First-principles data

r2SCAN gives tungsten(VI) sulfide (No. 221) a DOS within ~0.2 eV of E_F of 0.624 states/eV per atom and a Fermi-surface average of v_F of 5.256 10⁵ m/s.
rev-vdW-DF2 gives B₂NAs (No. 12) (lattice parameters set to B₂NP values) a DOS within ~0.2 eV of E_F of 0.300 states/eV per atom.
AM05 gives L12 Pt₃In a DOS within ~0.2 eV of E_F of 0.739 states/eV per atom and a Fermi-surface average of v_F of 3.899 10⁵ m/s.
LDA gives TaNb3C2N2 (Cm) (+2% uniaxial strain along [010]) a DOS within ~0.2 eV of E_F of 0.424 states/eV per atom, a strain-induced change in total energy of 1.694 meV per atom and a σ_uniaxial (tensile > 0) of 2.281 GPa.